DFT results

* Ag₂CuIn₄ (C2/m): hybrid DFT (HSE06) (remark: doubtful: it includes the strain energy of another functional's geometry) ΔHf -0.03 eV atom⁻¹
* VRh (Cmmm): vdW-DF (remark: doubtful: it includes the strain energy of another functional's geometry) ΔHf -0.37 eV atom⁻¹